Calculated properties

Q: What does ωB97M-V/C-PCM//B3LYP-D4 give for the aqueous reaction H3PO4 + Si(OH)3(OGeF3) → P(O)(OH)2(OGeF3) + Si(OH)4 (undissociated molecules at 1 mol/L in pure water, no explicit solvent) (remark: checked against only a few measurements)?
A: The free-energy change ΔG from reactants to products at 25 °C is 21.7 kJ mol⁻¹.

Task: estimate the LC-ωPBE-D3(BJ)/SMD//B3LYP-D4 result for the formation of SiH₂(OH)(ONH₂) and SiH₄ from NH₂OH and SiH₂(OH)(SiH₃) in aqueous solution (undissociated molecules at 1 mol/L in pure water, no explicit solvent) (remark: checked against only a few measurements).
Answer: free-energy change ΔG from reactants to products at 25 °C -92.3 kJ mol⁻¹

Q: What does ωB97M-V/C-PCM//B3LYP-D4 give for the formation of Si(OH)₃(CH₃) and SiF₃(OH) from H₂O and Si(OH)₃(CH₂SiF₃) in aqueous solution (undissociated molecules at 1 mol/L in pure water, no explicit solvent) (remark: checked against only a few measurements)?
A: The free-energy change ΔG from reactants to products at 25 °C is -90.2 kJ mol⁻¹.

Task: estimate the ωB97M-V/SMD//B3LYP-D4 result for the formation of HCl and SiH(SiH₃)(OSiH₃)₂ from HOCl and SiH(SiH₃)₂(OSiH₃) in aqueous solution (undissociated molecules at 1 mol/L in pure water, no explicit solvent) (remark: checked against only a few measurements).
Answer: free-energy change ΔG from reactants to products at 25 °C -443.3 kJ mol⁻¹ and electronic reaction energy -448.7 kJ mol⁻¹